Calculated properties

crystal & space group & system & method & result \\
\hline
InGa3Se4 & Cm & - & r2SCAN+D3(BJ) & volume per atom 25.7 Å³ per atom \\
Ta2NbWRu4 & P4mm & - & rSCAN & electronic density of states near the Fermi level (within about 0.2 eV) 0.894 states/eV per atom \\
TiNb₃Ru₈Al₄ & R3̄m & - & PET-OMat-S (machine-learned potential) & single-crystal elastic constant C44 106.9 GPa; Poisson's ratio νH in the Hill approximation 0.292; longitudinal sound speed in the polycrystalline material 6.398 km s⁻¹; aggregate shear-wave velocity VS 3.467 km s⁻¹; Debye temperature from elastic wave velocities 470.2 K \\
HfZr2CrF12 & R-3m & +1.2% biaxial strain in the (0001) plane & PBEsol & (0001) out-of-plane strain -2.116 % \\
yttrium orthoscandate & R3̄c & - & WC & volume per atom 12.3 Å³ per atom \\
Bi₂Se₂Te & - & two-dimensional structure, biaxial in-plane strain ε = +2% & PBE & computed Eg^dir 1.182 eV \\
zinc-blende SiGe & F-43m & - & PBEsol & Poisson's ratio νH in the Hill approximation 0.222; hardness (Vickers, empirical estimate) 8.361 GPa; longitudinal sound speed in the polycrystalline material 6.308 km s⁻¹; aggregate shear-wave velocity VS 3.772 km s⁻¹; Debye temperature from elastic wave velocities 447.0 K \\
Ta3AlC4 & Cmmm & - & LDA & electronic density of states near the Fermi level (within about 0.2 eV) 0.283 states/eV per atom \\